* (100) NiFeLi2O4 surface in I-4m2, #119, thickness t = 3.9 Å: PW91 (remark: doubtful) work function 4.38 eV
* (100) PtTiGe2 surface in Pmn21, #31, thickness t = 7.4 Å: GGA-PBEsol calculated band gap 0.00 eV